Computed values

* α-cristobalite SiO2(101) with 4.9 single silanols per nm², etch step (*CH2)2(*O)SiF + CH3F(g) → (*CH2)2SiF2 + *OCH3 (CH3F breaking the Si-O back bond; CH2 in place of two of the site's O neighbours), 1.63 nm² cell: r2SCAN+rVV10 (remark: not checked against measurements) relative energy of the product (separated reactants = 0) 0.47 eV
* wurtzite aluminum nitride (P6₃mc), sulfur–vacancy defect pair (SN–VAl), charge +1, spin 3/2, about Cs symmetry, nucleus: Al with 4 N at 1.88 to 1.90 Å, 1.9 Å from the atom with the most spin, mean of 2 alike: r2SCAN on HSE06 geometries (remark: the ground state is unsure; the isotropic part lacks core polarization) a_iso(²⁷Al) -8.71 MHz, ²⁷Al anisotropic hyperfine constant b (A∥ = a + 2b) 0.33 MHz
* 4H-silicon carbide, magnesium–oxygen defect pair (MgSi–OC), 4H polytype, charge +1, spin 1/2, on the hexagonal site of C and the quasi-cubic site of Si, about C1 symmetry, nucleus: O with 3 Si at 1.91 to 1.92 Å and 1 Mg at 2.09 Å, part of the defect, 3.49 Å from the atom with the most spin: r2SCAN on HSE06 geometries (remark: in a test radical the isotropic part was over 25% off the all-electron value) a_iso(¹⁷O) 1.16 MHz, anisotropic ¹⁷O hyperfine coupling constant b (A∥ = a + 2b) -0.49 MHz
* Ir(CH2CHCHCH2)Cp adsorbed on Ir(211) precovered with 7.7 O per nm², 1.82 nm² cell: rev-vdW-DF2 net atoms-in-molecules (AIM) charge of the adsorbate 0.59 e, adsorption-induced work function shift Δφ -1.66 eV, highest harmonic vibrational frequency of the adsorbate 3168 1/cm
* silicon (Fd3̄m), interstitial helium atom at a 90° Shockley partial dislocation, Burgers vector 1/6⟨112⟩, line along ⟨110⟩, glide plane (111), core structure: glide set, with the double-period reconstruction, one defect per 15.4 Å of line: r2SCAN meta-GGA He nearest-neighbour distance at the dislocation core (q = 0) 2.62 angstrom, Löwdin charge on He at the dislocation core in charge state 0 0.04 e, core-centre distance of the minimum-energy site, charge 0 1.9 angstrom, percentage excess in Voronoi volume, in the pristine core, at its preferred site in charge state 0 3.4 %
* reaction cyclo[CH(Si)CHCHCHCH]* → (Cp)* + Si* on Ni/Si-terminated NiSi(010) (axes b < a < c): rev-vdW-DF2 (remark: this method missed its lab check) activation energy from the adsorbed reactant 0.47 eV
* reorganized form of the bare monoclinic ZrO₂ (001) facet after HF adsorption to a coverage of 11.2 nm⁻², 1.07 nm² surface cell: r2SCAN+rVV10 (remark: a rebuilt layer, which a real surface needn't reach) HOMO level of the slab's upper half relative to vacuum -7.32 eV, lowest unoccupied eigenvalue of the upper half of the slab, aligned to the vacuum level -2.81 eV
* the first intermediate in the aqueous cleavage of the B-N bond of B(NH2)2-NHB(NH2)2 (a cluster model of boron nitride) by F⁻, 3 further explicit waters, etchant at 1 mol/L, associative path; at this point: adduct: ωB97M-V/SMD//B3LYP-D4 Wiberg index of the scissile B–N bond to the leaving group 0.81, q_IAO(central B) 0.80 e, IAO atomic charge on the departing N atom -0.87 e, Wiberg index of the B–F bond just formed 0.62
* indium gallium zinc oxide (R3m), indium-site lead (PbIn), orientationally averaged, ordered configuration, 1×10²⁰ cm⁻³ defects in the +1 charge state, without scattering by free carriers: HSE06 (partly with r2SCAN force constants) + T-matrix and Boltzmann transport (remark: the same calculation in r2SCAN missed its lab check on dopants that give free carriers; the defect's scattering is probably a little low; the real, disordered material conducts heat much less well) κ_lat(200 K) 35.3 W m⁻¹ K⁻¹, κ_lat(400 K) 15.6 W m⁻¹ K⁻¹, κ_lat(600 K) 10.0 W m⁻¹ K⁻¹
* beta-gallium oxide (C2/m), iron–sulfur defect pair (FeGa–SO), charge +2, spin 5/2, on the O site with 3 Ga at a mean 1.91 Å and the Ga site with 6 O at a mean 2.00 Å, about C1 symmetry, nucleus: S with 1 O at 1.67 Å, 2 Ga at 2.25 to 2.37 Å and 1 Fe at 2.63 Å, part of the defect, 2.63 Å from the atom with the most spin: PBEsol on HSE06 geometries (remark: the isotropic part lacks core polarization) isotropic hyperfine parameter a for ³³S 15.5 MHz, b(³³S) [A∥ = a + 2b] 1.86 MHz
* the reaction SiHCl3* → SiHCl2* + Cl* on Si-terminated tetragonal MoSi2(112) precovered with 1.8 C6H6 per nm², 1.65 nm² cell: RPBE//rev-vdW-DF2 (remark: not checked against measurements; an adsorbed state may be short-lived) ΔE of reaction with adsorbates at infinite separation -0.77 eV
* reaction TaBr* → Ta* + Br* on Si-terminated TaSi₂(101̄2) precovered with 3.9 Cl per nm², surface cell area 1.53 nm²: rev-vdW-DF2 (remark: this method missed its lab check on clean surfaces' barriers; the layer rearranges into a higher form than its reference, and a lower one may exist; only an estimate, as no saddle converged) activation energy from the adsorbed reactant 1.86 eV